1. boundary diffusion of the substitutional-Pt/Ni-site-vacancy pair along the Σ3 (111) symmetric tilt boundary with [1-10] tilt axis in CsCl-type NiAl: PBEsol (remark: not checked against measurements) defect segregation energy with respect to bulk NiAl (negative = bound) -0.46 eV